Computed values

Formula & System & Theory & Remark & Result \\
\hline
cubic rocksalt (B1) GaN with 8.33% antimony substitution on the cation sublattice & stress-free, one quasi-random Ga44Sb4N48 cell & LDA & the same calculation in HSE06 missed its lab check; a structure has almost no gap, so the k-mesh may be too coarse & calculated bandgap energy (counting any defect levels) 0.01 eV \\
wurtzite Al$_{0.67}$Sc$_{0.33}$N doped with 8.33% La on the cation sites & (0001) film at -1% biaxial strain, one quasi-random Al28Sc16La4N48 cell & r²SCAN & the same calculation in HSE06 missed its lab check & calculated bandgap energy (counting any defect levels) 3.03 eV \\
wurtzite GaN co-doped with Be on 8.33% of cation sites and O on 8.33% of anion sites & stress-free, one quasi-random Ga44Be4N44O4 cell, lowest unconstrained path found for polarization reversal in 48 formula units & HSE06 on r2SCAN+rVV10 geometries & - & calculated bandgap energy (at the transition state) 3.17 eV \\
wurtzite AlN doped with 16.7% Nd on the cation sites & stress-free, one quasi-random Al40Nd8N48 cell & HSE06 on r2SCAN+rVV10 geometries & this method missed its lab check; 4f levels left out & calculated bandgap energy (counting any defect levels) 4.08 eV \\
monoclinic ZrO$_{2}$ (P21/c) & clamped to the polar phase's (101) plane at +1% biaxial strain, in its own lowest orientation & HSE06 on r2SCAN+rVV10 geometries & not checked against measurements & calculated bandgap energy 5.55 eV \\
cubic rocksalt (B1) Al$_{0.83}$Sc$_{0.17}$N with 4.17% indium substitution on the cation sublattice & stress-free, one quasi-random Al38Sc8In2N48 cell & r2SCAN+rVV10 & the same calculation in HSE06 missed its lab check & calculated bandgap energy (counting any defect levels) 2.64 eV \\
tetragonal ZrO$_{2}$:Ce (P42/nmc, Ce at 12.5% of cations) & stress-free, one quasi-random Zr28Ce4O64 cell & HSE06 & not checked against measurements & calculated bandgap energy (counting any defect levels) 4.24 eV \\
charge-compensated Al-doped tetragonal HfO$_{2}$ (P42/nmc) with Al on 6.25% of cation sites and vacancies on 1.56% of O sites & clamped to the polar phase's (001) plane at +2% biaxial strain, in its own lowest orientation, one quasi-random Hf30Al2O63 cell & HSE06 on r2SCAN+rVV10 geometries & not checked against measurements; the tetragonal cell is distorted, and is tetragonal only on average & calculated bandgap energy (counting any defect levels) 5.93 eV \\
rutile TiO$_{2}$ codoped with 1 Dy_Ti and 1 F_O per 8 f.u. & lowest arrangement found, stress-free, space group Cm & PBEsol & not checked against measurements; 4f levels left out & calculated bandgap energy 2.25 eV \\
polar o-HfO$_{2}$ with 3.12% of the cations replaced by Sr and 1.56% of the O sites left vacant as compensation & clamped to the polar phase's (111) plane at +3% biaxial strain, in its own lowest orientation, one quasi-random Hf31SrO63 cell & r2SCAN+rVV10 & not checked against measurements & calculated bandgap energy (counting any defect levels) 4.22 eV \\
charge-compensated Ca-doped tetragonal Hf$_{0.5}$Zr$_{0.5}$O$_{2}$ (P42/nmc) with Ca on 3.12% of cation sites and vacancies on 1.56% of O sites & clamped to the polar phase's (111) plane at +2% biaxial strain, in its own lowest orientation, one quasi-random Zr16Hf15CaO63 cell & HSE06 on r2SCAN+rVV10 geometries & not checked against measurements; the tetragonal cell is distorted, and is tetragonal only on average & calculated bandgap energy (counting any defect levels) 5.59 eV \\
charge-compensated Sr-doped tetragonal Hf$_{0.5}$Zr$_{0.5}$O$_{2}$ (P42/nmc) with Sr on 3.12% of cation sites and vacancies on 1.56% of O sites & clamped to the polar phase's (111) plane at +1% biaxial strain, in its own lowest orientation, one quasi-random Zr16Hf15SrO63 cell & HSE06 on r2SCAN+rVV10 geometries & not checked against measurements; the tetragonal cell is distorted, and is tetragonal only on average & calculated bandgap energy (counting any defect levels) 5.69 eV \\
polar orthorhombic HfO$_{2}$ (space group Pca2₁) & (111) film at -3% biaxial strain, uniform polarization reversal through the tetragonal structure & HSE06 on r2SCAN+rVV10 geometries & the tetragonal structure is distorted & calculated bandgap energy (at the transition state) 6.37 eV \\
polar orthorhombic (Pca21) Hf0.5Zr0.5O2 with Pb on 6.25% of the cation sites and compensating vacancies on 3.12% of the O sites & stress-free, one quasi-random Hf15Zr15Pb2O62 cell & PBEsol & not checked against measurements & calculated bandgap energy (counting any defect levels) 2.82 eV \\
TiO$_{2}$ in the anatase structure & (001) film at -1% biaxial strain, space group I41/amd & DD-PBE0 on r2SCAN+rVV10 geometries & not checked against measurements & calculated bandgap energy 3.61 eV \\
anatase TiO2 with 1 Sn for Ti in 16 formula units & stress-free, space group P-4m2 & DD-PBE0 on r2SCAN+rVV10 geometries & not checked against measurements & calculated bandgap energy 3.60 eV \\
tetragonal (P42/nmc) ZrO2 with Si on 6.25% of the cation sites and Ti on 6.25% of the cation sites & stress-free, one quasi-random Zr28Si2Ti2O64 cell & LDA & not checked against measurements & calculated bandgap energy (counting any defect levels) 2.87 eV \\
TiO$_{2}$ (rutile) & (110) film strained 50% of the way to the lattice of MoO2, space group Imma & HSE06 on r2SCAN+rVV10 geometries & not checked against measurements & calculated bandgap energy 3.50 eV \\
perovskite polymorph of BaSnO$_{3}$ & stress-free, space group Pm-3m & HSE06 on r2SCAN+rVV10 geometries & not checked against measurements & calculated bandgap energy 2.63 eV \\
charge-compensated Sc-doped tetragonal ZrO$_{2}$ (P42/nmc) with Sc on 6.25% of cation sites and vacancies on 1.56% of O sites & clamped to the polar phase's (111) plane at -1% biaxial strain, in its own lowest orientation, one quasi-random Zr30Sc2O63 cell & PBEsol & not checked against measurements & calculated bandgap energy (counting any defect levels) 3.92 eV \\
ZrO$_{2}$ in the monoclinic P21/c phase, Nb substituting on 12.5% of cation sites and N on 6.25% of anion sites & stress-free, one quasi-random Zr28Nb4O60N4 cell & HSE06 & not checked against measurements & calculated bandgap energy (counting any defect levels) 4.11 eV \\
TiO$_{2}$ in the rutile structure with Al on 2 of the Ti sites and 1 O site left vacant in 8 formula units & lowest arrangement found, (101) film clamped to the lattice of SnO2, space group P1 & PBEsol & not checked against measurements & calculated bandgap energy 2.29 eV \\
HfO$_{2}$ in the monoclinic P21/c structure, cation sublattice 12.5% occupied by Mo and 6.25% vacant to compensate the dopant charge & stress-free, one quasi-random Hf26Mo4O64 cell & HSE06 & not checked against measurements & calculated bandgap energy (counting any defect levels) 3.28 eV \\
perovskite SrTiO$_{3}$ supercell of 4 formula units with 2 Sr replaced by Na and 1 O removed & lowest arrangement found, stress-free, space group Cm & DD-PBE0 on r2SCAN+rVV10 geometries & not checked against measurements & calculated bandgap energy 4.41 eV \\